DFT results

When near-interfacial V_O in an amorphous Al2O3/SiO2 bilayer, both layers amorphous (2.1 Å into the amorphous Al2O3 from interface 1, total charge +1, reaction: H in the O vacancy → the vacancy + H on a nearby anion) is calculated with r²SCAN + harmonic transition-state theory (remark: one path at one site in one model; the products have a lower arrangement; only H's modes are counted; no tunnelling; not checked against measurements), the hydrogen/deuterium rate ratio of the back reaction at 125 °C is 3.6 and the hydrogen/deuterium rate ratio of the back reaction at 400 °C is 2.3.
We ran r²SCAN + spin-orbit coupling + Boltzmann transport with a constant mean free path on Ta5Sb4 in I4/m (r²SCAN geometry) (remark: the same calculation in r2SCAN missed its lab check) and found that its Hall carrier concentration nH at 295 K (from the magnitude of the mean RH) is 1.61 ×10²² cm⁻³ and its Hall mobility per nm of mean free path at 295 K is 1.26 cm2/V·s.
When the Zn–In pair (neutral atoms, isolated) (putative electronic ground state) is calculated with scalar-relativistic r²SCAN, the HOMO level at 0.3 Å separation is -2.42 eV, the HOMO level at 0.35 Å separation is -2.71 eV, the HOMO level at 0.4 Å separation is -3.74 eV, the HOMO level at 0.45 Å separation is -6.95 eV, the HOMO level at 0.5 Å separation is -5.68 eV and the HOMO level at 0.6 Å separation is -5.03 eV.
When SiHN(CH3)2 adsorbed on Ru/Si-terminated CsCl-type RuSi(110) is calculated with RPBE//rev-vdW-DF2 (remark: the same calculation in rev-vdW-DF2 missed its lab check), the ΔEf [CH4(g)/NH3(g)/SiH4(g)/H2(g) reference] is 1.55 eV.